Compound	Space group	Case	Functional	Calculated energy gap [eV]	observed
BaS(11-20)	No. 194	6.6 Å thick	PBE	1.50	bulk BaS (NaCl type, Fm-3m): band gap 3.81 eV (single crystal, 2 K, indirect, X conduction band to Gamma valence band)
1T-Sc2CCl2	-	2D form, 1L	r2SCAN	1.18	-